Nb12Al3Sn [Pmmm], neutral Al-on-Nb antisite (Al_Nb) (site 2 of 5), 32-atom simulation cell, with respect to the elemental phases
functional: HSE
remark: doubtful: it includes the strain energy of another functional's geometry
ΔE_f: -0.4 eV

BaPtGa3 [I4mm], neutral Ga monovacancy (V_Ga) (4-fold site), 25-atom simulation cell, with respect to the elemental phases
functional: r²SCAN
ΔE_f: 1.3 eV